Computed values

## Ag2GaAl6 (C2/m, no. 12), neutral Ga on the Al site (next to 4 Ag, 7 Al and 1 Ga), 27-atom cell, from the pure elements
r²SCAN results
formation energy E_f: 0.1 eV

## SrH2S2 (P-3m1, no. 164), neutral Sr vacancy, 45-atom cell, from the pure elements
SCAN+rVV10 results
remark: doubtful: it includes the strain energy of another functional's geometry
formation energy E_f: 8.5 eV

## NbIrCu4 (F-43m, no. 216), neutral Ir vacancy, 24-atom cell, from the pure elements
MACE-MPA-0 (machine-learned potential) results
formation energy E_f: 3.0 eV

## YSc6N7 (Immm, no. 71), neutral Sc vacancy (site 2 of 3), 28-atom cell, from the pure elements
PBEsol results
formation energy E_f: 10.0 eV